Simulation summary

| crystal | space group | case | functional | remark | result |
|---|---|---|---|---|---|
| substitutional N on the O site in amorphous Ga-Zn-O (Ga:Zn = 2:1) | - | mean over 8 sites with 2 Ga + 1 Zn around the defect's anion, Fermi level at the conduction band minimum, against ½N2 and ½O2 | HSE | a learned potential made the glass; not checked against measurements, and a related check on crystals missed; a single hole may be bound too weakly | formation energy (charge 0) 4.65 eV |
| the gas-phase abstraction Ta(CH3)3Cl2 + CF3 → Ta(CH2)(CH3)2Cl2 + CHF3 | - | - | ωB97X-D3(BJ) | - | C-H distance (reacting bond in the first reactant) 1.10 Å; C-H Mayer bond order (reacting bond in the first reactant) 0.93; Hirshfeld charge on the Ta in the first reactant 0.68 e; Hirshfeld charge on the C at the reaction site in the first reactant -0.27 e |
| amorphous Ga-Zn-O with Ga:Zn = 5:1 | - | H atom (of a hydroxyl; nearest O at 0.972 and 2.17 Å; its O has Ga at 1.89 Å (which has 4 O), Ga at 1.92 Å (4 O)) at interstitial H (charge +1; as a hydroxyl; nearest metals Ga at 2.4 Å, Ga at 2.5 Å, Ga at 2.9 Å, Ga at 3.1 Å and Zn at 3.3 Å) | HSE06 on r2SCAN geometries | such values missed their lab check, which had only other elements; a learned potential made the glass | quadrupole coupling C_Q of ²H 0.277 MHz; field-gradient asymmetry η 0.10 |
| gas-phase dissociative ionization e⁻ + Te(NEt2)(OH) → Te(NEt2)⁺ + OH + 2 e⁻ | - | - | ωB97M-V//ωB97X-D3(BJ) | not checked against measurements; a ground state's spin is unsure; spin-contaminated | thermochemical threshold energy at 0 K 10.04 eV |
| the reaction N2H4* → NH2NH* + H* on Mo(110) precovered with 12.5 CO per nm² | - | 1.12 nm² cell | harmonic transition-state theory on RPBE//rev-vdW-DF2 | - | log10 of the backward rate constant in s⁻¹ (300 °C, per site at unit coverages) -1.1 |
| In-Ga-Zn oxide (amorphous, 2:1:3 metal atomic ratio) | - | In atom (bonded to 6 O; 2.65 Å from the defect) at interstitial H (charge +1; as a hydroxyl; nearest metals In at 2.5 Å, In at 2.7 Å, In at 2.8 Å, Zn at 2.9 Å and Zn at 3.1 Å) | HSE06 on r2SCAN geometries | such values missed their lab check, which had only other elements; a learned potential made the glass | quadrupole coupling C_Q of ¹¹⁵In 359 MHz |
| In-Ga-Zn oxide (amorphous, 2:1:2 metal atomic ratio) | - | O atom (bonded to 2 In and 2 Zn; to 2 In and 1 Zn without the defect; 3.06 Å from the defect) at an O vacancy holding one H (charge +1; as H on metal; the missing O was bonded to 1 In, 1 Ga and 1 Zn; nearest metals Ga at 1.7 Å, In at 2.3 Å, Zn at 2.4 Å, In at 3.3 Å and Zn at 3.3 Å) | r²SCAN | such values missed their lab check; a learned potential made the glass | quadrupole coupling C_Q of ¹⁷O -2.12 MHz; field-gradient asymmetry η 0.77 |
| ScBr$_{3}$·(CH$_{3}$)$_{3}$CNH$_{2}$ adduct preceding gas-phase protolysis to Sc((CH$_{3}$)$_{3}$CNH)Br$_{2}$ and HBr | - | singlet | ωB97M-V//ωB97X-D3(BJ) | not checked against measurements | enthalpy at 298 K relative to the separated reactants -176.0 kJ/mol |
| reaction TiF4* + Al* → TiF3* + AlF* on Al-terminated γ-TiAl(110) precovered with 17.5 Al per nm² | - | 1.37 nm² cell | optB88-vdW//rev-vdW-DF2 | the same calculation in rev-vdW-DF2 missed its lab check on clean surfaces' barriers; the clean surface's value is doubtful; the barrier may be too low, as DFT didn't follow the whole path | energy of the transition state less that on the clean surface, both relative to the gas 1.24 eV |
| the reactant complex of the gas-phase addition MoO2Cl2 + SiH3N(CH3)2 → MoO(N(CH3)2)(SiH3O)Cl2 | - | singlet | ωB97M-V//ωB97X-D3(BJ) | not checked against measurements | enthalpy at 298 K relative to the separated reactants -62.9 kJ/mol |
| Ta(NH$_{2}$)Br$_{5}$* → TaBr$_{5}$* + NH$_{2}$* on TaN(10-11) (ε phase, N-term.) | - | - | harmonic transition-state theory on RPBE//rev-vdW-DF2 | the path may rise further; only an estimate, as no saddle converged; a reactant or product has no intact minimum; further bonds break past the saddle | log10 of the forward rate constant in s⁻¹ (200 °C) 5.6; log10 of the forward rate constant in s⁻¹ (300 °C) 6.7; log10 of the forward rate constant in s⁻¹ (400 °C) 7.5 |
| Al3 Pt2 | #164 | free-standing 2.99 nm thick (10-10) film, 25 atomic layers, both faces Al-terminated, 300 K, current along [1-210], by projection on atomic spheres | r²SCAN | - | share of the ballistic conductance (layer 13 from the top, Al) 0.9 % |
| anatase TiO$_{2}$ co-doped with 1 In on Ti and 1 Cl on O sites per 16 formula units | - | lowest arrangement found, stress-free, space group Pm, the ideal anatase cell's axes a ≤ b, single domain at 0 K and fixed strain | LDA | the same calculation in r2SCAN+rVV10 missed its lab check; the cell is polar, so this may be a frozen ferroelectric's response | lowest principal static permittivity 25.2; middle principal static permittivity 69.8; highest principal static permittivity 78.9 |
| CHOH adsorbed on Ir(111) precovered with 1.2 (EtCp) per nm² | - | 1.61 nm² cell | rev-vdW-DF2 | this method missed its lab check on clean surfaces | formation energy (against CH4(g), H2O(g) and H2(g)) 1.05 eV |
| monoclinic zirconia | - | niobium dopant on a zirconium site adjacent to a chlorine dopant on an oxygen site, charge +1, spin 1/2, on the O site with 3 Zr at a mean 2.09 Å, about C1 symmetry, nucleus: O with 1 Nb at 2.12 Å and 3 Zr at 2.18 to 2.43 Å, 2.12 Å from the atom with the most spin | r2SCAN on HSE06 geometries | in a test radical the isotropic part was over 25% off the all-electron value | isotropic ¹⁷O hyperfine coupling a -1.38 MHz; axial ¹⁷O hyperfine coupling b (A∥ = a + 2b) -2.77 MHz |
| (001)Si/Si$_{3}$N$_{4}$ structure | - | N atom (bonded to 3 Si at 1.75 to 1.77 Å; 2.2 Å from the defect's centre; 4.4 Å into the amorphous Si3N4 from the interface) at interstitial H (charge -1; 4.6 Å into the amorphous Si3N4 from the interface) in a stack | HSE06 ΔSCF | atoms' shifts narrowly missed their lab check; one small model of the interface | core-level N 1s binding-energy shift (relative to the same atom without the defect) -0.38 eV |